MgAg2SnTe4 (I-4); DFT (r2SCAN); volume per atom: 33.6 Å³ per atom
ZnLi2SiTe4 (I-42m, No. 121); optB88-vdW; lowest zone-center optical phonon frequency (negative if imaginary): 51.79 1/cm
Mo2W3Ta (Cmm2, No. 35); SOGGA; ΔHf: -0.05 eV atom⁻¹
Zn2Pt4Y3Ca (C2, No. 5); DFT (r2SCAN); density of states within about 0.2 eV of the Fermi energy: 0.533 states/eV per atom
SnGe7As8Se8 (P2, No. 3); PET-OMat-S+D3(BJ) (machine-learned potential); ΔHf: -0.12 eV atom⁻¹
NiPt2Nb (I-4m2, No. 119); DFT-PBEsol; ΔHf: -0.57 eV atom⁻¹
Mg2Ba3As4 (C2/m, No. 12), at 6 gigapascals; DFT (r2SCAN); volume per atom: 26.6 Å³ per atom
potassium fluoride (KF) (Fm-3m, No. 225), under biaxial strain of +1.6% in the (111) plane; DFT (r2SCAN); lowest zone-center optical phonon frequency (negative if imaginary): 187.1 1/cm
CdCa4SrSe6 (C2/m, No. 12), under biaxial strain of -3.6% in the (010) plane; DFT (r2SCAN); lattice constant a: 7.008 Å; lattice constant b: 13.06 Å; c lattice constant: 7.004 Å; density: 4.569 g/cc; ⟨dNN⟩: 2.826 Å; shortest bond length from Se to its first coordination sphere: 2.702 Å
ZnCoRhTa (I-4m2, No. 119), at 20 gigapascals; hybrid DFT (HSE06); theoretical bandgap: 0.00 eV
AlGaInN3 (P3m1, No. 156), -3% biaxial (11-20) strain at constant perpendicular cell length; hybrid DFT (HSE06); theoretical bandgap: 2.18 eV
NbTaB4 (Pmmm, No. 47), superlattice with a 1 + 1 repeat; DFT (r2SCAN); density of states within about 0.4 eV of the Fermi energy: 0.319 states/eV per atom; direction-averaged Drude plasma frequency: 8.637 eV; directionally averaged resistivity–mean free path product: 6.162 10⁻¹⁶ Ω m²
Zn3SSe2 (Cmc21); DFT-PBEsol; density: 5.026 g/cc; ⟨dNN⟩: 2.361 Å; lattice constant a: 11.73 Å; lattice constant b: 6.772 Å; c lattice constant: 6.421 Å; average distance from the Zn site to its 4 nearest neighbors: 2.400 Å
Ag2Rb3I5 (Immm, No. 71); r²SCAN+D3(BJ)-ATM; harmonic mean of the directional hole effective masses: 0.869 m_e
Pb2Rb2STe2 (C2/m, No. 12); DFT-PBEsol (remark: doubtful); ε(0): 16.2
CaMo2O4 (I41/amd), +3.6% uniaxial strain along [100], other dimensions held; DFT (r2SCAN); theoretical bandgap: 0.89 eV